First-principles data

Task: estimate the PBEsol result for TaRu2Ni3Al4 (P4mm).
Answer: DOS near E_F (about ±0.2 eV) 0.546 states/eV per atom

Task: estimate the PBEsol result for tetragonal PbZnCu2S4 (P-42m).
Answer: DOS near E_F (about ±0.2 eV) 0.253 states/eV per atom

Task: estimate the r2SCAN+rVV10 result for monoclinic MnBPb (P21/m).
Answer: DOS near E_F (about ±0.2 eV) 0.398 states/eV per atom, spin polarization near E_F -4.72 % and maximum local spin moment 3.698 μB

Q: What does PBEsol+D3(BJ)-ATM give for monoclinic Al4Au2Sc3 (C2/m)?
A: The DOS near E_F (about ±0.2 eV) is 0.665 states/eV per atom.

Q: What does r2SCAN+SOC give for orthorhombic CdPtLa2Mg4 (Amm2)?
A: The DOS near E_F (about ±0.2 eV) is 0.586 states/eV per atom.

Task: estimate the PBEsol+SOC result for trigonal Rh3Mn2P (P-3m1).
Answer: DOS near E_F (about ±0.2 eV) 0.733 states/eV per atom, maximum local spin moment 3.626 μB and maximum magnitude of the site-projected orbital moment 0.023 μB

Task: estimate the PBEsol result for hexagonal PtRu9 (P-6m2) (under an applied pressure of 2.5 GPa).
Answer: DOS near E_F (about ±0.2 eV) 0.843 states/eV per atom

Task: estimate the r2SCAN+SOC result for MgLa2Li3Al4 (P-4m2) (on the lattice of MgLa2Zn3Al4).
Answer: DOS near E_F (about ±0.2 eV) 0.810 states/eV per atom